Calculated properties

Calculations on PdNi2Ga (P4/mmm) (+0.8% biaxial strain in the (110) plane) with DFT-PBEsol yield a magnetic moment of 0.18 μ_B/atom.